Pd5Co (R32), Mn_Co defect, 1 in 4
functional: PBEsol
unit cell dimension a: 4.701 Å
unit-cell parameter c: 13.34 Å
average bond length at the dopant site (12 nearest neighbors): 2.730 Å
ΔV/V (per-atom volumes): 0.728 %

CdZn4O5 (I-4m2), Bi substituting for Cd, 1 in 5
functional: r²SCAN
unit cell dimension a: 3.298 Å
unit-cell parameter c: 23.45 Å
average bond length at the dopant site (4 nearest neighbors): 2.238 Å
ΔV/V (per-atom volumes): 1.351 %

beta-NaFeO2-type magnesium silicon nitride, As_N defect (site 1 of 2), 1 in 16
functional: HSE06
unit cell dimension a: 5.278 Å
lattice parameter b: 6.594 Å
unit-cell parameter c: 5.115 Å
average bond length at the dopant site (2 nearest neighbors): 2.197 Å
ΔV/V (per-atom volumes): 5.265 %

wurtzite-stannite Cu2ZnGeS4 (Pmn21), Fe substituting for Cu, 1 in 8
functional: r²SCAN
unit cell dimension a: 7.422 Å
lattice parameter b: 6.502 Å
unit-cell parameter c: 6.176 Å
average bond length at the dopant site (4 nearest neighbors): 2.295 Å
ΔV/V (per-atom volumes): 0.530 %

Sc3ZnAl3Si2 (P-62m)
functional: r²SCAN
unit cell dimension a: 6.726 Å
unit-cell parameter c: 3.933 Å
density: 3.635 g/cm3
average nearest-neighbor distance ⟨dNN⟩: 2.620 Å
minimum atomic pair distance r_min: 2.570 Å

Ga4ZnSr2Ge3 (P-4m2)
functional: r²SCAN
unit cell dimension a: 4.615 Å
unit-cell parameter c: 10.07 Å

ordered Sn0.125Ge0.875Se0.875Te0.125 (Pmm2)
functional: r²SCAN
unit cell dimension a: 3.936 Å
lattice parameter b: 11.54 Å
unit-cell parameter c: 8.691 Å

VRh2Ga (P4/mmm), Cu substituting for Rh, 1 in 16
functional: r²SCAN
unit cell dimension a: 2.794 Å
unit-cell parameter c: 6.888 Å
average bond length at the dopant site (12 nearest neighbors): 2.685 Å
ΔV/V (per-atom volumes): -0.212 %

Y2ZnGe (C2/m)
functional: r²SCAN
unit cell dimension a: 6.892 Å
lattice parameter b: 6.894 Å
unit-cell parameter c: 3.758 Å
density: 5.874 g/cm3
average nearest-neighbor distance ⟨dNN⟩: 3.077 Å
average distance d_avg from Ge to the 8 nearest atoms: 3.077 Å

tetragonal copper cadmium germanium selenide, Fe_Cu defect, 1 in 8
functional: r²SCAN
unit cell dimension a: 5.782 Å
unit-cell parameter c: 11.13 Å
average bond length at the dopant site (4 nearest neighbors): 2.428 Å
ΔV/V (per-atom volumes): 0.689 %

orthorhombic mercury monoxide, Fe_Hg defect, 1 in 16
functional: r²SCAN+rVV10
unit cell dimension a: 6.727 Å
lattice parameter b: 5.319 Å
unit-cell parameter c: 3.501 Å
average bond length at the dopant site (2 nearest neighbors): 1.864 Å
ΔV/V (per-atom volumes): -2.254 %

GaCr6As (Pm-3)
functional: r²SCAN
unit cell dimension a: 4.539 Å

PtNbSi (Pnma), Ag_Pt defect, 1 in 8
functional: r²SCAN
unit cell dimension a: 6.471 Å
lattice parameter b: 3.809 Å
unit-cell parameter c: 7.442 Å
average bond length at the dopant site (4 nearest neighbors): 2.491 Å
ΔV/V (per-atom volumes): 0.628 %

Bi3In3Ni4 (Pm)
functional: PBEsol
unit cell dimension a: 4.980 Å
lattice parameter b: 4.176 Å
unit-cell parameter c: 9.595 Å
lattice parameter β (conventional cell): 97.58 °

TiHf2SiO8 (I-4m2), Al_Si defect, 1 in 4
functional: r²SCAN
unit cell dimension a: 6.682 Å
unit-cell parameter c: 6.214 Å
average bond length at the dopant site (4 nearest neighbors): 1.746 Å
ΔV/V (per-atom volumes): 0.849 %

In2SSe2, As_Se defect (site 1 of 2) in a sheet, 1 in 8
functional: HSE06
unit cell dimension a: 4.009 Å
lattice parameter b: 6.917 Å
out-of-plane distance between the outermost atoms: 7.875 Å
average bond length at the dopant site (3 nearest neighbors): 2.625 Å
ΔA_atom/A_atom: 1.183 %

PdPtF5 (C2/c), Ni_Pt defect, 1 in 4
functional: r²SCAN
unit cell dimension a: 8.281 Å
lattice parameter b: 11.10 Å
unit-cell parameter c: 5.268 Å
average bond length at the dopant site (4 nearest neighbors): 1.949 Å
ΔV/V (per-atom volumes): -3.122 %

α-technetium(III) chloride, Fe_Tc defect, 1 in 6
functional: r²SCAN+D3(BJ)
unit cell dimension a: 10.22 Å
unit-cell parameter c: 20.16 Å
average bond length at the dopant site (7 nearest neighbors): 2.440 Å
ΔV/V (per-atom volumes): -1.702 %

ZnCoIr2 (Cm), Au_Zn defect, 1 in 9
functional: PBEsol
unit cell dimension a: 4.658 Å
lattice parameter b: 2.689 Å
unit-cell parameter c: 8.578 Å
average bond length at the dopant site (12 nearest neighbors): 2.713 Å
ΔV/V (per-atom volumes): 0.812 %

RbNaTeBr6 (P312)
functional: r²SCAN
unit cell dimension a: 7.386 Å
unit-cell parameter c: 7.415 Å

Bi5La3Mg (P63/mcm), Cd_Mg defect, 1 in 4
functional: PBEsol
unit cell dimension a: 9.714 Å
unit-cell parameter c: 6.509 Å
average bond length at the dopant site (8 nearest neighbors): 3.140 Å
ΔV/V (per-atom volumes): 0.206 %

Sn2SiGe2 (Cm)
functional: r²SCAN
unit cell dimension a: 21.98 Å
lattice parameter b: 4.223 Å
unit-cell parameter c: 5.983 Å
lattice parameter β (conventional cell): 105.5 °

CoLa2MgC (P4/mmm)
functional: r²SCAN
unit cell dimension a: 5.481 Å
unit-cell parameter c: 3.651 Å

Zn4O3S (I-42m), Se substituting for S, 1 in 4
functional: r²SCAN
unit cell dimension a: 4.811 Å
unit-cell parameter c: 9.404 Å
average bond length at the dopant site (4 nearest neighbors): 2.357 Å
ΔV/V (per-atom volumes): 0.988 %

PbCoIrO6 (P312)
functional: r²SCAN
unit cell dimension a: 5.064 Å
unit-cell parameter c: 4.899 Å

SrCu3O4 (Pm-3n), In substituting for Cu, 1 in 12
functional: r²SCAN
unit cell dimension a: 5.714 Å
average bond length at the dopant site (4 nearest neighbors): 2.147 Å
ΔV/V (per-atom volumes): 2.678 %

BeK2GeTe4 (I-4)
functional: HSE06
unit cell dimension a: 7.720 Å
unit-cell parameter c: 9.139 Å

Sr-åkermanite (distrontium magnesium disilicate) (P-421m), La_Sr defect, 1 in 8
functional: r²SCAN
unit cell dimension a: 8.050 Å
unit-cell parameter c: 5.145 Å
average bond length at the dopant site (8 nearest neighbors): 2.600 Å
ΔV/V (per-atom volumes): 0.558 %

In3Al4P2As5 (P1), Se substituting for P (site 2 of 2), 1 in 4
functional: r²SCAN
unit cell dimension a: 4.121 Å
lattice parameter b: 9.193 Å
unit-cell parameter c: 10.10 Å
average bond length at the dopant site (4 nearest neighbors): 2.670 Å
ΔV/V (per-atom volumes): 1.564 %

InGa4AlSb6 (Pm)
functional: r²SCAN
unit cell dimension a: 7.608 Å
lattice parameter b: 4.386 Å
unit-cell parameter c: 10.76 Å

RuAsSe (P21/c)
functional: r²SCAN
unit cell dimension a: 6.104 Å
lattice parameter b: 6.088 Å
unit-cell parameter c: 6.172 Å

NbS (niobium(II) sulfide) (P3m1), Ag_Nb defect, 1 in 18
functional: r²SCAN
unit cell dimension a: 3.310 Å
unit-cell parameter c: 3.335 Å
average bond length at the dopant site (6 nearest neighbors): 2.612 Å
ΔV/V (per-atom volumes): 1.227 %